{"compound": "Cl18LuTa6", "space_group": "R-3", "method": "r2SCAN+rVV10", "binding energy per atom relative to free atoms (SOC included) [eV atom⁻¹]": 4.76}
{"compound": "Cl18Ta6Y", "space_group": "R-3", "method": "r2SCAN+rVV10", "binding energy per atom relative to free atoms (SOC included) [eV atom⁻¹]": 4.76}